RuSi (Pm-3m), under [110] uniaxial tensile stress
functional: r²SCAN
remark: past the first instability in r2SCAN
shortest interatomic distance d(Ru–Si) at the highest stress for pairs that were neighbours before straining: 2.41 Å
length of the longest original Ru–Si bond at the stress maximum: 2.91 Å
d_min(Ru–Ru) at peak stress (neighbor pairs of the unstrained lattice): 2.88 Å
maximum Ru-Ru distance at maximum stress among pairs that are neighbors at zero strain: 3.17 Å
d_min(Si–Si) at peak stress (neighbor pairs of the unstrained lattice): 2.88 Å
maximum Si-Si distance at maximum stress among pairs that are neighbors at zero strain: 3.17 Å